Task: estimate the rev-vdW-DF2 result for the band of the antisymmetric deformation of CH3 bonded to Si (6 modes per cell) at the reacting site after the step O-H* + SiMe3(NMe2) → O-SiMe3* + HNMe2 on hydroxylated m-ZrO2(-111) surface at a bridging OH coverage of 4.5 nm⁻² (1.3 nm² supercell) (remark: not checked against measurements; the product may have lower forms).
Answer: integrated IR absorption intensity per cell, polarised along the surface normal 5.8 km/mol

Q: What does DFT (PBEsol) give for the band of the Ge-Cl stretch of Cl bonded to Ge (4 modes per cell) on Cl-passivated Si0.5Ge0.5(100)-2×1 surface with one Cl atom per dimer atom (1.2 nm² supercell) (remark: not checked against measurements; one random arrangement of the alloy; rough, from few k-points)?
A: The in-plane infrared intensity Ix + Iy per cell is 50 km/mol.

Q: What does rev-vdW-DF2 give for the band of the Si-H stretch of SiH3 bonded to O (the lower in wavenumber of 2 such; one mode per cell) at the reacting site before the step O-SiH3* + H2O → O-SiH2(OH)* + H2 (earlier: SiH3(NiPr2) binds at O-H and loses NiPr2 as HNiPr2) on α-cristobalite SiO2(101) with 4.9 single silanols per nm² (1.6 nm² cell) (remark: not checked against measurements)?
A: The integrated IR absorption intensity per cell, polarised along the surface normal is 0.3 km/mol.

Task: estimate the DFT (PBEsol) result for the band of the bend of OH bonded to Hf (3 modes per cell) on hydroxylated m-HfO2(-111) with 2.3 terminal and 2.3 bridging OH groups per nm² (1.3 nm² supercell) (remark: not checked against measurements).
Answer: integrated IR absorption intensity per cell, polarised along the surface normal 60 km/mol